Simulation summary

Ti5Si (R32) / DFT (r2SCAN) / density of states within about 0.4 eV of the Fermi level 0.868 states/eV per atom